[DFT-r2SCAN] monoclinic Ca3Ba3Se5S in Cm: directional harmonic mean hole mass ⟨1/mh*⟩⁻¹ = 0.516 m0, maximum phonon frequency at Γ (simulation cell) = 211.6 1/cm, energy relative to the composition-weighted average of BaCaS2 and BaCaSe2 in their R-3m forms = 3.784 meV atom⁻¹
[TASK] hexagonal TiSi2C3 in P6_3mc: directional harmonic mean hole mass ⟨1/mh*⟩⁻¹ = 0.587 m0
[TASK] monoclinic NaC2N2Br in C2/m (remark: doubtful): directional harmonic mean hole mass ⟨1/mh*⟩⁻¹ = 1.845 m0
[DFT-r2SCAN] Sn5Pb3O12 in P1 (remark: doubtful): directional harmonic mean hole mass ⟨1/mh*⟩⁻¹ = 1.487 m0
[DFT-r2SCAN] K2HSI in P21/m: directional harmonic mean hole mass ⟨1/mh*⟩⁻¹ = 1.509 m0
[DFT-r2SCAN] tetragonal HfNa2BrI5 in I4mm (remark: doubtful): directional harmonic mean hole mass ⟨1/mh*⟩⁻¹ = 1.077 m0
[DFT-r2SCAN] orthorhombic TeSO4 in Ima2: directional harmonic mean hole mass ⟨1/mh*⟩⁻¹ = 3.703 m0
[DFT (LDA)] LaHI2 in R3m: directional harmonic mean hole mass ⟨1/mh*⟩⁻¹ = 1.441 m0
[MVS] trigonal ordered Zn0.5Hg0.5Se0.25Te0.75 in P3m1: directional harmonic mean hole mass ⟨1/mh*⟩⁻¹ = 0.349 m0
[DFT-PBEsol] rhombohedral In2YNaCl6 in R3: directional harmonic mean hole mass ⟨1/mh*⟩⁻¹ = 2.090 m0, shear modulus (VRH average) = 5.77 GPa, polycrystalline Young's modulus (Hill) = 15.55 GPa, elastic modulus C11 = 29.96 GPa, elastic modulus C12 = 20.73 GPa
[DFT (LDA)] SnSi4C5 in Imm2: directional harmonic mean hole mass ⟨1/mh*⟩⁻¹ = 0.588 m0
[r²SCAN+rVV10] triclinic Ga2CuLiSeS3 in P1: directional harmonic mean hole mass ⟨1/mh*⟩⁻¹ = 0.636 m0, energy relative to the composition-weighted average of LiCuGa2Se4 and LiCuGa2S4 in their I-4 forms = 3.765 meV atom⁻¹
[DFT-r2SCAN] Cd5ZnS4Se2 in P3m1: directional harmonic mean hole mass ⟨1/mh*⟩⁻¹ = 0.409 m0
[DFT-r2SCAN] rhombohedral Zn4Cd3O7 in R3m (remark: doubtful: the gap is so narrow that the bands may be inverted): directional harmonic mean hole mass ⟨1/mh*⟩⁻¹ = 0.385 m0
[DFT-r2SCAN] SrCaSn2TeS3 in Pm: directional harmonic mean hole mass ⟨1/mh*⟩⁻¹ = 0.501 m0, maximum phonon frequency at Γ (simulation cell) = 257.6 1/cm, energy relative to the composition-weighted average of SrCaSn2Te4 and SrCaSn2S4 in their P2/m forms = 23.91 meV atom⁻¹
[DFT-PBEsol] trigonal PtLaAsO6 in P312: directional harmonic mean hole mass ⟨1/mh*⟩⁻¹ = 2.396 m0, shear modulus (VRH average) = 56.65 GPa, polycrystalline Young's modulus (Hill) = 152.2 GPa, elastic modulus C11 = 273.8 GPa, elastic modulus C12 = 158.1 GPa
[DFT-r2SCAN] tetragonal NaSbTe2 in P4mm (remark: doubtful: the gap is so narrow that the bands may be inverted): directional harmonic mean hole mass ⟨1/mh*⟩⁻¹ = 0.066 m0
[OFR2] cubic NbAlO4 in F-43m (remark: doubtful): directional harmonic mean hole mass ⟨1/mh*⟩⁻¹ = 2.340 m0
[DFT-HSE06] monoclinic ordered In0.75Ga0.25P0.5Sb0.5 in Cm (remark: doubtful: the gap is so narrow that the bands may be inverted): directional harmonic mean hole mass ⟨1/mh*⟩⁻¹ = 0.091 m0
[r²SCAN+rVV10] HgBe4SSe4 in R3m: directional harmonic mean hole mass ⟨1/mh*⟩⁻¹ = 0.497 m0
[DFT-r2SCAN] cubic TiLi2F6 in Fm-3m (remark: doubtful): directional harmonic mean hole mass ⟨1/mh*⟩⁻¹ = 3.058 m0
[DFT-r2SCAN] tetragonal ordered Sc0.875Ga0.125N in I4/mmm: directional harmonic mean hole mass ⟨1/mh*⟩⁻¹ = 0.366 m0
[DFT-PBEsol] LiCaIrH6 in F-43m (remark: doubtful: two programs disagree under PBEsol): directional harmonic mean hole mass ⟨1/mh*⟩⁻¹ = 6.953 m0
[DFT (LDA)] triclinic In2YCsI4Br2 in P1: directional harmonic mean hole mass ⟨1/mh*⟩⁻¹ = 0.769 m0, energy relative to the composition-weighted average of CsYIn2Br6 and CsYIn2I6 in their R3 forms = -2.581 meV atom⁻¹